DFT results

## CuGaGeS4 (space group I-4)
r2SCAN shifted to the HSE06 gap results
static refractive index n(0): 2.56
ε_inf: 6.55
589 nm refractive index: 2.76
long-wavelength Δn: 0.053
589 nm birefringence: 0.083
Abbe number V_d: 8.3

## CaEuAl3O7 (space group P21, No. 4)
r2SCAN shifted to the HSE06 gap results
static refractive index n(0): 1.71
ε_inf: 2.93
589 nm refractive index: 1.75
long-wavelength Δn: 0.034
589 nm birefringence: 0.053
Abbe number V_d: 21

## ordered Ba0.75Ca0.25Se (space group P4/mmm, No. 123)
r2SCAN+rVV10 shifted to the HSE06 gap results
static refractive index n(0): 2.21
ε_inf: 4.88
589 nm refractive index: 2.34
long-wavelength Δn: 0.006
589 nm birefringence: 0.008
photon energy at which the direct absorption coefficient reaches 1 μm⁻¹: 2.95 eV

## KNpF6 (space group P-31c)
r2SCAN shifted to the HSE06 gap results
static refractive index n(0): 1.45
ε_inf: 2.11
589 nm refractive index: 1.47
long-wavelength Δn: 0.016
589 nm birefringence: 0.016
Abbe number V_d: 55

## Tm3GaO6 (space group Cmc21, No. 36)
r2SCAN shifted to the HSE06 gap results
static refractive index n(0): 1.90
ε_inf: 3.62
589 nm refractive index: 1.93
long-wavelength Δn: 0.034
589 nm birefringence: 0.036
Abbe number V_d: 50

## CdIn2CrCl6 (space group I4/m, No. 87)
r2SCAN+U+rVV10 shifted to the HSE06 gap results
static refractive index n(0): 2.00
ε_inf: 4.01
589 nm refractive index: 2.08
long-wavelength Δn: 0.042
589 nm birefringence: 0.076
photon energy at which the direct absorption coefficient reaches 1 μm⁻¹: 2.88 eV

## C8H9NO6 (space group P-1, No. 2)
r2SCAN+rVV10 shifted to the HSE06 gap results
static refractive index n(0): 1.70
ε_inf: 2.89
589 nm refractive index: 1.74
long-wavelength Δn: 0.333
589 nm birefringence: 0.372
Abbe number V_d: 25

## Cs2AgScCl6 (space group Fm-3m, No. 225)
r2SCAN+rVV10 shifted to the HSE06 gap results
static refractive index n(0): 1.79
ε_inf: 3.21
589 nm refractive index: 1.83
Abbe number V_d: 34
photon energy at which the direct absorption coefficient reaches 1 μm⁻¹: 4.91 eV
theoretical E_onset − E_g: 0.02 eV

## GeNb2O6 (space group R3, No. 146)
r2SCAN shifted to the HSE06 gap results
static refractive index n(0): 2.24
ε_inf: 5.04
589 nm refractive index: 2.34
long-wavelength Δn: 0.068
589 nm birefringence: 0.067
Abbe number V_d: 18

## Sr3OSe2 (space group C2/c)
r2SCAN+rVV10 shifted to the HSE06 gap results
static refractive index n(0): 2.10
ε_inf: 4.39
589 nm refractive index: 2.19
long-wavelength Δn: 0.032
589 nm birefringence: 0.041
Abbe number V_d: 16

## Hg2OI (space group C2/c)
r2SCAN+rVV10 shifted to the HSE06 gap results
static refractive index n(0): 2.61
ε_inf: 6.82
589 nm refractive index: 3.03
long-wavelength Δn: 0.466
589 nm birefringence: 0.659
photon energy at which the direct absorption coefficient reaches 1 μm⁻¹: 1.99 eV

## Li2NpSnBr8 (space group P-1)
r2SCAN+rVV10 shifted to the HSE06 gap results
static refractive index n(0): 2.02
ε_inf: 4.08
589 nm refractive index: 2.13
long-wavelength Δn: 0.138
589 nm birefringence: 0.226
photon energy at which the direct absorption coefficient reaches 1 μm⁻¹: 1.92 eV

## NiCo2Ti3(PO4)6 (space group R3)
r2SCAN+U shifted to the HSE06 gap results
static refractive index n(0): 1.84
ε_inf: 3.38
589 nm refractive index: 1.89
long-wavelength Δn: 0.024
589 nm birefringence: 0.023
Abbe number V_d: 22

## C11H17N5O5 (space group C2, No. 5)
r2SCAN+rVV10 shifted to the HSE06 gap results
static refractive index n(0): 1.71
ε_inf: 2.93
589 nm refractive index: 1.75
long-wavelength Δn: 0.283
589 nm birefringence: 0.336
Abbe number V_d: 23

## β-Ca2SiO4 (space group P21/c)
r2SCAN shifted to the HSE06 gap results
static refractive index n(0): 1.73
ε_inf: 2.99
589 nm refractive index: 1.75
long-wavelength Δn: 0.019
589 nm birefringence: 0.020
Abbe number V_d: 60
measured: refractive index = 1.715 (β (larnite), at 589 nm), size of the birefringence = 0.023 (larnite, at 589 nm)

## RbUI2Br8 (space group P-1, No. 2)
r2SCAN+rVV10 shifted to the HSE06 gap results
static refractive index n(0): 2.09
ε_inf: 4.37
589 nm refractive index: 2.32
long-wavelength Δn: 0.566
589 nm birefringence: 0.799
photon energy at which the direct absorption coefficient reaches 1 μm⁻¹: 2.24 eV